Relaxed structures from a DFT study of Ge on P's site at the B core of the 30° Shockley partial in BP (F-43m)

They can include metastable forms and reference structures, such as a clean host or a free molecule. Learned potentials proposed many of the starting structures, and made any amorphous part.

The defect in the dipole's cell (B288GeP287, charge +1), relaxed in r2SCAN:
576
Lattice="17.1489 -15.7539 0.7958 16.2748 15.7539 -0.6512 0 0 12.8304" pbc="T T T"
P 10.002 7.537 -0.251
B 11.873 8.188 -0.161
B 22.996 8.186 -0.192
P 13.769 4.909 -0.104
P 19.336 4.908 -0.08
B 15.623 5.561 -0.083
B 21.174 5.569 -0.12
P 15.606 7.526 -0.098
P 21.156 7.523 -0.133
B 17.46 8.176 -0.092
P 17.465 10.14 -0.073
P 11.889 10.17 -0.148
B 13.763 10.812 -0.087
B 19.316 10.789 -0.089
P 17.544 2.288 -0.011
B 13.817 2.943 -0.048
B 19.379 2.947 -0.034
P 13.811 12.783 -0.025
P 19.341 12.752 -0.039
B 15.685 13.433 0.002
P 10.334 -0.368 0.146
P 15.791 -0.333 0.088
B 12.126 0.313 0.076
B 17.621 0.323 0.069
B 10.367 -2.345 0.243
B 21.47 -2.286 0.215
P 23.405 -5.568 0.358
B 8.579 -5.029 0.38
B 25.265 -4.893 0.443
P 8.58 -3.117 0.374
P 25.266 -2.904 0.399
P 6.72 -5.632 0.47
B 4.905 -2.349 0.571
B 27.151 -2.343 0.652
P 4.958 -0.354 0.702
B 3.176 0.333 0.783
P 32.965 -0.334 0.918
Ge 27.341 -0.305 1.042
B 31.148 0.346 0.96
P 3.365 2.309 0.956
B 5.264 2.95 1.03
P 5.304 4.92 1.101
B 27.612 3.018 1.234
P 27.627 4.964 1.27
B 7.187 5.548 1.255
B 9.066 8.208 1.321
P 9.144 2.239 1.429
P 25.782 2.384 1.433
P 10.961 4.901 1.421
B 23.937 5.604 1.382
P 23.925 7.545 1.385
B 11.002 2.928 1.489
B 22.145 2.962 1.514
P 16.559 4.906 1.531
P 22.107 4.922 1.472
B 12.823 5.562 1.479
B 18.405 5.559 1.522
P 12.811 7.535 1.459
P 18.386 7.52 1.508
B 14.674 8.184 1.499
B 20.232 8.171 1.482
P 20.231 10.126 1.496
P 14.686 10.154 1.519
B 16.548 10.802 1.539
P 7.674 -0.543 1.597
B 20.406 0.33 1.649
P 14.762 2.287 1.581
P 20.319 2.294 1.57
B 16.606 2.943 1.58
P 16.589 12.768 1.596
B 18.446 13.424 1.59
B 16.827 -12.768 1.745
P 13.025 -0.343 1.713
P 18.574 -0.331 1.676
P 24.067 -0.288 1.69
B 9.384 0.29 1.716
B 14.855 0.323 1.683
P 14.972 -13.425 1.758
P 16.871 -10.803 1.808
B 18.731 -10.154 1.824
P 18.745 -8.186 1.849
B 15.038 -7.529 1.846
P 15.021 -5.569 1.835
B 16.866 -4.914 1.824
P 11.289 -2.98 1.849
P 16.822 -2.951 1.778
B 13.112 -2.307 1.79
B 18.665 -2.295 1.776
B 13.192 -10.138 1.857
P 13.193 -8.183 1.876
B 20.607 -7.538 1.889
P 20.598 -5.568 1.873
B 11.32 -4.94 1.889
B 22.458 -4.91 1.93
P 22.425 -2.938 1.866
B 24.278 -2.248 1.925
P 24.349 -8.215 2.028
B 9.499 -7.566 1.973
P 9.491 -5.623 1.977
B 7.649 -2.439 1.965
P 26.223 -5.554 2.09
B 5.799 -4.984 2.095
P 5.81 -3.04 2.126
B 25.709 0.548 2.113
B 28.103 -4.916 2.235
P 28.139 -2.924 2.299
B 6.028 0.294 2.276
B 30.04 -2.3 2.375
P 2.267 -0.343 2.368
B 0.451 0.336 2.412
P 30.215 -0.323 2.535
P 6.214 2.258 2.626
B 28.468 0.425 2.725
P 28.524 2.365 2.817
B 8.131 2.866 2.941
P 8.132 4.868 2.902
B 26.702 5.616 2.892
B 24.842 3.113 3.001
P 24.844 5.015 2.982
B 10.004 5.547 2.991
P 10.002 7.538 2.957
B 11.872 8.193 3.045
B 23.002 8.179 3.015
P 11.96 2.275 3.14
P 23.057 2.328 3.124
P 13.767 4.907 3.103
P 19.34 4.907 3.126
B 15.622 5.561 3.124
B 21.18 5.567 3.086
P 15.606 7.527 3.108
P 21.159 7.522 3.074
B 17.461 8.177 3.114
P 17.469 10.142 3.132
P 11.885 10.177 3.062
B 13.76 10.814 3.122
B 19.322 10.792 3.117
B 23.079 0.347 3.243
P 17.55 2.288 3.195
B 13.812 2.941 3.161
B 19.385 2.945 3.172
P 13.803 12.784 3.187
P 19.357 12.757 3.165
B 15.677 13.434 3.213
P 17.729 -13.435 3.339
P 15.807 -0.332 3.291
P 21.295 -0.323 3.291
B 12.067 0.313 3.304
B 17.639 0.324 3.273
B 19.602 -12.775 3.362
B 14.082 -12.742 3.387
P 14.111 -10.788 3.445
P 19.652 -10.81 3.428
B 15.957 -10.14 3.422
P 15.965 -8.18 3.446
B 17.816 -7.53 3.449
P 17.801 -5.567 3.437
B 14.091 -4.919 3.439
P 14.05 -2.958 3.395
P 19.609 -2.951 3.405
B 15.884 -2.297 3.37
B 21.455 -2.285 3.427
P 10.233 -0.375 3.375
B 21.525 -10.167 3.488
P 21.544 -8.191 3.509
B 12.268 -7.536 3.491
P 12.254 -5.582 3.481
B 19.653 -4.915 3.457
B 10.352 -2.332 3.455
P 10.428 -8.2 3.554
B 23.415 -7.54 3.599
P 23.418 -5.552 3.567
B 8.554 -4.964 3.593
P 8.54 -3.003 3.59
P 25.301 -2.871 3.606
P 6.717 -5.626 3.678
B 25.291 -4.87 3.652
B 4.938 -2.352 3.775
B 27.228 -2.248 3.906
P 5.079 -0.374 3.883
B 25.777 0.546 3.943
B 3.249 0.323 3.96
P 32.937 -0.334 4.139
P 27.47 -0.28 4.215
B 31.114 0.348 4.197
P 3.378 2.303 4.155
B 5.272 2.942 4.227
P 5.31 4.917 4.303
B 27.612 3.05 4.429
P 25.79 2.404 4.511
P 27.625 4.981 4.474
B 7.19 5.548 4.46
B 9.067 8.212 4.529
P 9.118 2.229 4.646
P 10.956 4.895 4.63
B 23.934 5.608 4.616
P 23.924 7.548 4.609
B 10.989 2.919 4.698
B 22.138 2.966 4.733
P 16.56 4.906 4.737
P 22.104 4.925 4.688
B 12.82 5.558 4.686
B 18.406 5.559 4.728
P 12.81 7.532 4.664
P 18.385 7.519 4.715
B 14.675 8.181 4.705
B 20.23 8.17 4.689
P 14.687 10.15 4.725
P 20.228 10.124 4.705
B 16.55 10.8 4.744
P 24.165 -0.271 4.791
P 14.766 2.287 4.785
P 20.313 2.294 4.787
B 16.608 2.943 4.785
P 16.593 12.767 4.798
B 18.452 13.424 4.791
P 13.043 -0.342 4.902
P 18.562 -0.331 4.903
B 14.866 0.323 4.877
B 20.384 0.33 4.883
P 14.965 -13.427 4.975
B 16.823 -12.767 4.957
P 16.869 -10.802 5.017
B 18.73 -10.151 5.033
P 15.021 -5.568 5.044
B 16.865 -4.913 5.033
P 11.292 -2.981 5.049
P 16.82 -2.951 4.988
B 13.116 -2.306 4.992
B 18.662 -2.295 4.987
B 9.276 0.278 4.985
B 13.192 -10.131 5.065
P 13.194 -8.179 5.085
P 18.746 -8.184 5.057
B 15.038 -7.526 5.054
B 20.609 -7.533 5.097
P 20.602 -5.562 5.08
B 11.322 -4.94 5.09
B 22.466 -4.899 5.136
P 22.438 -2.924 5.07
B 24.302 -2.227 5.117
P 24.352 -8.213 5.235
B 9.499 -7.565 5.171
P 9.492 -5.624 5.166
P 26.227 -5.549 5.302
B 5.794 -4.989 5.308
B 7.623 -2.433 5.262
P 5.797 -3.047 5.352
B 28.106 -4.913 5.454
P 28.141 -2.935 5.525
P 2.295 -0.344 5.549
B 5.914 0.312 5.548
B 30.037 -2.304 5.597
B 0.476 0.336 5.599
P 7.614 -0.54 5.663
P 30.159 -0.321 5.787
P 6.19 2.27 5.848
B 28.318 0.366 5.891
P 28.472 2.342 6.005
P 8.127 4.872 6.112
B 26.704 5.613 6.102
B 8.121 2.875 6.152
B 24.899 2.972 6.199
P 24.872 4.94 6.19
B 10.003 5.547 6.198
P 10.003 7.536 6.164
B 22.995 8.187 6.224
P 11.97 2.276 6.344
P 23.082 2.314 6.327
P 13.769 4.908 6.31
P 19.335 4.908 6.335
B 15.624 5.561 6.331
B 21.173 5.57 6.295
P 15.606 7.526 6.316
P 21.155 7.524 6.283
B 11.875 8.187 6.252
B 17.46 8.176 6.322
P 17.465 10.139 6.341
P 11.892 10.164 6.268
B 13.766 10.807 6.328
B 19.316 10.789 6.325
B 23.217 0.357 6.418
P 17.544 2.288 6.404
B 13.817 2.943 6.366
B 19.378 2.948 6.382
P 13.815 12.774 6.39
P 19.341 12.752 6.375
B 15.689 13.431 6.416
P 17.738 -13.436 6.542
P 15.79 -0.333 6.504
P 21.371 -0.32 6.479
B 12.127 0.313 6.491
B 17.619 0.324 6.486
B 14.053 -12.763 6.599
B 19.609 -12.777 6.563
P 19.655 -10.811 6.633
B 15.949 -10.148 6.631
P 17.802 -5.566 6.644
B 14.086 -4.918 6.647
P 14.045 -2.957 6.604
P 19.616 -2.947 6.61
B 15.879 -2.297 6.579
B 21.468 -2.282 6.631
P 10.334 -0.369 6.561
P 14.097 -10.8 6.652
B 21.528 -10.17 6.693
P 15.962 -8.184 6.653
P 21.546 -8.193 6.715
B 12.265 -7.536 6.7
B 17.815 -7.531 6.657
P 12.249 -5.581 6.69
B 19.656 -4.912 6.664
B 10.367 -2.345 6.659
P 10.422 -8.195 6.764
B 23.416 -7.541 6.806
P 23.417 -5.551 6.775
B 8.579 -5.029 6.796
P 8.58 -3.117 6.79
P 25.29 -2.864 6.821
P 6.719 -5.631 6.885
B 25.287 -4.867 6.861
B 4.905 -2.35 6.985
B 27.206 -2.253 7.132
P 4.958 -0.355 7.113
B 3.177 0.333 7.194
P 32.972 -0.336 7.33
B 31.16 0.338 7.375
P 3.365 2.309 7.37
B 5.265 2.95 7.444
P 27.365 -0.287 7.506
P 5.305 4.921 7.515
B 27.602 3.025 7.654
P 27.622 4.967 7.683
B 7.187 5.549 7.669
B 9.068 8.208 7.734
P 9.144 2.238 7.844
P 25.771 2.393 7.84
P 10.961 4.899 7.836
B 23.935 5.608 7.801
P 23.924 7.548 7.803
B 11.002 2.928 7.903
B 22.143 2.966 7.931
P 16.559 4.906 7.947
P 22.106 4.924 7.889
B 12.824 5.559 7.893
B 18.405 5.56 7.938
P 12.813 7.53 7.872
P 18.385 7.52 7.924
B 14.676 8.181 7.914
B 20.231 8.172 7.898
P 14.688 10.149 7.934
P 20.23 10.127 7.912
P 7.673 -0.544 8.011
P 14.762 2.287 7.997
P 20.318 2.295 7.987
B 16.606 2.943 7.996
B 16.55 10.799 7.954
P 16.591 12.765 8.01
B 18.448 13.424 8.005
P 13.025 -0.343 8.129
P 18.574 -0.33 8.094
P 24.076 -0.278 8.094
B 9.384 0.29 8.13
B 14.855 0.323 8.099
B 20.405 0.331 8.067
P 14.973 -13.432 8.171
B 16.827 -12.769 8.16
P 16.87 -10.805 8.222
B 18.73 -10.154 8.239
P 15.021 -5.569 8.25
B 16.865 -4.914 8.239
P 16.822 -2.951 8.193
B 13.112 -2.306 8.206
B 18.665 -2.294 8.191
B 13.188 -10.138 8.274
P 13.192 -8.184 8.292
P 18.746 -8.186 8.263
B 15.036 -7.529 8.261
B 20.608 -7.536 8.304
P 20.6 -5.566 8.287
B 11.32 -4.939 8.305
B 22.46 -4.904 8.345
P 11.289 -2.98 8.265
P 22.428 -2.932 8.281
B 24.281 -2.236 8.338
P 24.352 -8.213 8.442
B 9.498 -7.563 8.391
P 9.491 -5.622 8.394
B 7.649 -2.439 8.38
B 25.765 0.531 8.411
P 26.23 -5.554 8.505
B 5.798 -4.984 8.511
P 5.81 -3.04 8.541
B 28.114 -4.926 8.654
P 28.156 -2.952 8.722
B 6.027 0.294 8.69
B 30.056 -2.315 8.795
P 2.274 -0.343 8.78
B 0.462 0.333 8.822
P 30.253 -0.336 8.959
B 28.475 0.335 9.039
P 6.214 2.257 9.041
P 28.52 2.328 9.199
P 8.131 4.867 9.317
B 26.702 5.614 9.307
B 8.131 2.865 9.355
B 24.845 3.109 9.407
P 24.844 5.01 9.4
B 10.004 5.545 9.405
P 10.003 7.535 9.371
B 23.002 8.179 9.433
P 23.06 2.329 9.54
P 13.767 4.907 9.519
P 19.34 4.907 9.542
B 15.622 5.56 9.54
B 21.179 5.568 9.503
P 15.606 7.526 9.524
P 21.158 7.523 9.49
B 11.875 8.183 9.459
B 17.461 8.177 9.53
P 17.469 10.141 9.549
P 11.89 10.158 9.473
B 13.763 10.805 9.539
B 19.322 10.792 9.533
B 23.096 0.35 9.646
P 11.96 2.275 9.556
P 17.55 2.288 9.611
B 13.812 2.941 9.577
B 19.386 2.946 9.588
P 13.808 12.774 9.603
P 19.357 12.757 9.58
B 15.683 13.43 9.629
P 15.807 -0.332 9.708
P 21.307 -0.321 9.705
B 12.067 0.313 9.72
B 17.639 0.325 9.69
P 17.732 -13.437 9.752
B 14.077 -12.762 9.8
B 19.603 -12.775 9.776
P 19.652 -10.81 9.843
B 15.953 -10.147 9.837
P 14.05 -2.958 9.811
P 19.61 -2.951 9.819
B 15.884 -2.296 9.786
B 21.456 -2.284 9.841
P 10.232 -0.375 9.791
P 14.105 -10.8 9.857
B 21.525 -10.167 9.903
P 15.962 -8.184 9.86
P 21.544 -8.192 9.923
B 12.267 -7.537 9.907
B 17.814 -7.532 9.863
P 12.254 -5.582 9.897
P 17.801 -5.568 9.852
B 14.09 -4.919 9.854
B 19.653 -4.915 9.872
B 10.351 -2.331 9.871
P 10.429 -8.202 9.971
B 23.415 -7.542 10.013
P 23.418 -5.554 9.981
B 8.554 -4.963 10.01
P 8.54 -3.002 10.006
P 25.302 -2.879 10.019
P 6.717 -5.626 10.095
B 25.291 -4.877 10.063
B 4.938 -2.352 10.191
B 27.233 -2.27 10.311
P 5.079 -0.374 10.299
B 25.807 0.522 10.303
B 3.249 0.322 10.376
P 27.499 -0.305 10.588
P 32.961 -0.337 10.552
B 31.153 0.336 10.597
P 3.377 2.302 10.57
B 5.271 2.941 10.642
P 5.309 4.915 10.718
B 27.621 3.021 10.828
P 25.801 2.379 10.909
P 27.631 4.964 10.883
B 7.189 5.546 10.874
B 9.065 8.205 10.942
P 10.955 4.895 11.046
B 23.937 5.603 11.032
P 23.926 7.545 11.026
P 9.118 2.229 11.061
B 10.989 2.919 11.114
B 22.142 2.965 11.148
P 22.106 4.923 11.104
B 12.82 5.557 11.103
B 18.405 5.559 11.144
P 12.81 7.53 11.081
P 18.385 7.519 11.131
B 14.675 8.18 11.123
B 20.23 8.17 11.105
P 14.688 10.149 11.142
P 20.227 10.124 11.121
P 24.19 -0.281 11.194
P 14.765 2.287 11.201
P 20.316 2.294 11.203
B 16.607 2.943 11.201
P 16.56 4.906 11.153
B 16.551 10.8 11.161
P 16.594 12.766 11.215
B 18.453 13.423 11.208
P 13.042 -0.342 11.317
P 18.567 -0.331 11.317
B 14.865 0.323 11.293
B 20.393 0.329 11.296
P 14.972 -13.433 11.383
B 16.826 -12.768 11.372
P 16.87 -10.804 11.431
B 18.729 -10.152 11.447
B 16.865 -4.914 11.448
P 16.821 -2.951 11.403
B 13.115 -2.306 11.407
B 18.663 -2.295 11.402
B 9.275 0.278 11.4
B 13.193 -10.138 11.477
P 13.194 -8.183 11.499
P 18.745 -8.185 11.471
B 15.038 -7.529 11.469
B 20.608 -7.536 11.511
P 15.021 -5.569 11.459
P 20.601 -5.564 11.494
B 11.322 -4.941 11.506
B 22.463 -4.904 11.549
P 11.292 -2.981 11.465
P 22.436 -2.928 11.482
B 24.301 -2.242 11.526
P 24.35 -8.217 11.649
B 9.5 -7.568 11.586
P 9.493 -5.625 11.582
P 26.222 -5.557 11.714
B 5.793 -4.988 11.724
B 7.623 -2.432 11.678
P 5.797 -3.047 11.768
B 28.107 -4.934 11.855
P 28.139 -2.961 11.929
B 30.034 -2.307 12.006
P 2.297 -0.344 11.97
B 0.479 0.334 12.016
B 5.914 0.312 11.965
P 7.614 -0.539 12.079
P 30.193 -0.319 12.171
B 28.391 0.37 12.222
P 6.189 2.27 12.263
P 28.492 2.335 12.415
P 8.127 4.872 12.528
B 26.709 5.601 12.512
B 8.121 2.875 12.568
B 24.91 2.948 12.607
P 24.878 4.927 12.603
B 10.002 5.547 12.614
P 23.087 2.307 12.741
B 23.235 0.354 12.828
P 11.969 2.277 12.759
P 21.38 -0.323 12.894
P 17.738 -13.436 12.956
B 14.06 -12.76 13.008
B 19.608 -12.779 12.979
P 19.654 -10.813 13.048
B 15.952 -10.147 13.045
P 14.045 -2.958 13.019
P 19.617 -2.947 13.025
B 15.879 -2.297 12.994
P 14.102 -10.798 13.066
B 21.526 -10.173 13.108
P 15.963 -8.183 13.068
P 21.541 -8.199 13.13
B 12.265 -7.539 13.114
B 17.815 -7.531 13.071
P 12.249 -5.583 13.105
P 17.803 -5.566 13.059
B 14.087 -4.92 13.062
B 19.657 -4.913 13.079
P 10.425 -8.202 13.177
B 23.409 -7.551 13.22
